DFT results

tetragonal ScZr$_{4}$Ge$_{3}$ (No. 140); r²SCAN; bulk modulus: 120 GPa
tetragonal Ag$_{10}$Te (No. 139); r2SCAN+rVV10; density: 9.71 g/cm³; energy above competing phases: 38 meV/atom; cohesive energy: 3.09 eV/atom; states at Fermi level: 0.26 per eV per atom
monoclinic Ca$_{4}$PBr$_{5}$ (No. 11); r2SCAN+rVV10; calculated least direct gap: 1.69 eV
La2SiO5 (P21/c); HSE06; calculated least direct gap: 6.27 eV; density: 5.45 g/cm³; energy above competing phases: -35 meV/atom
tetragonal CsPd$_{2}$Pt$_{4}$Si$_{4}$ (No. 139), helium in an interstitial position; r²SCAN (remark: in a cell of 22 atoms); binding energy of one added He atom: -0.84 eV; volume that one added He atom takes up: 23.4 Å³
orthorhombic Ac$_{2}$SiO$_{4}$Te (No. 57); HSE06; calculated band gap: 3.46 eV
tetragonal TaGeAs (No. 129); a learned potential, on a structure that the potential relaxed and DFT didn't; volume by a learned potential, on a structure that it relaxed and DFT didn't: 16.71 Å³ per atom; formation energy by a learned potential, on a structure that it relaxed and DFT didn't: -0.442 eV per atom; energy above rivals by a learned potential, on a structure that it relaxed and DFT didn't: 16 meV per atom
cubic AcSCl (No. 216); r²SCAN; volume: 29.3 Å³ per atom
cubic Lu$_{2}$S$_{3}$ (No. 206), iron-for-lutetium substitution; r2SCAN, against HSE06's band edges; defect's donor level, below the conduction-band bottom: 2.98 eV; defect's acceptor level, above the valence-band top: 1.63 eV; defect's deepest level, from the nearer band edge: 1.60 eV
tetragonal NiPt$_{3}$Zn$_{4}$ (No. 139), (1 0 1) surface, sites: 1; RPA, on RPBE's structures; adsorption energy of H in the RPA: -0.43 eV
orthorhombic Ta$_{5}$B$_{2}$C$_{4}$ (No. 71); r²SCAN; surface energy of the lowest termination of the easiest face at the C-rich limit: 1.20 J/m²
rhombohedral Mg$_{13}$Zn$_{13}$In$_{2}$Te$_{14}$Se$_{14}$ (No. 146), (2-1-13) surface; r²SCAN; surface energy: 0.53 J/m²